DFT results

formula	system	theory	remark	thermochemical threshold energy at 0 K [eV]
dissociative attachment of a free electron to an isolated NiS molecule producing Ni and S⁻	-	PBE0-D3(BJ)//ωB97X-D3(BJ)	not checked against measurements	1.28
gas-phase ion-pair formation e⁻ + Ga(hfac) → Ga⁺ + hfac⁻ + e⁻	hfac: hexafluoroacetylacetonato	PBE0-D3(BJ)//ωB97X-D3(BJ)	not checked against measurements	6.60
appearance of Fe⁺ from gas-phase FeCl under electron impact (co-products: Cl + 2 e⁻)	-	r2SCAN-D4//ωB97X-D3(BJ)	not checked against measurements; a ground state's spin is unsure	11.63
gas-phase ion-pair formation e⁻ + SH(OiPr) → S(OiPr)⁺ + H⁻ + e⁻	-	r2SCAN-D4//ωB97X-D3(BJ)	not checked against measurements	10.67
the gas-phase ion-pair formation e⁻ + FSO3H → HOSFO⁺ + O⁻ + e⁻	parent molecule: fluorosulfonic acid	ωB97M-V//ωB97X-D3(BJ)	not checked against measurements	14.03
gas-phase dissociative electron attachment e⁻ + GeMe3(OCH2CF3) → GeMe2(OCH2CF3) + CH3⁻	-	PBE0-D3(BJ)//ωB97X-D3(BJ)	not checked against measurements	3.41
gas-phase ion-pair formation e⁻ + Ru(Me-amd)(CO)2 → Ru(Me-amd)(CO)⁻ + CO⁺ + e⁻	Me-amd: N,N'-dimethylacetamidinato	r2SCAN-D4//ωB97X-D3(BJ)	not checked against measurements	15.33
the gas-phase dissociative electron attachment e⁻ + Ta(O)H(OiPr)2 → Ta(O)H(OiPr)⁻ + OiPr	-	B2GP-PLYP-D3(BJ)//ωB97X-D3(BJ)	not checked against measurements	4.59